First-principles data

amorphous InGaZnO4 capped with amorphous SiO2, C on O's site with added H (charge +7; 4.5 Å into the amorphous InGaZnO4 from the interface; nearest its centre are O at 1.2 Å, C at 1.8 Å and H at 1.8 Å) in a stack by PBEsol on HSE06 geometries (remark: atoms' shifts narrowly missed their lab check; one small model of the interface; includes a wider rearrangement of the stack; an unsure alignment; atoms move off their sites) → defect-induced In 3d BE shift in the initial-state approximation (one atom, 2.9 Å from the defect center) 1.19 eV, defect-induced O 1s BE shift in the initial-state approximation (one atom, 3.1 Å from the defect center) 1.70 eV, defect-induced Ga 2p BE shift in the initial-state approximation (one atom, 3.8 Å from the defect center) -0.05 eV, defect-induced Ga 2p BE shift in the initial-state approximation (one atom, 3.9 Å from the defect center) 0.63 eV, defect-induced O 1s BE shift in the initial-state approximation (one atom, 4.0 Å from the defect center) 0.71 eV, defect-induced Ga 2p BE shift in the initial-state approximation (one atom, 4.1 Å from the defect center) 1.15 eV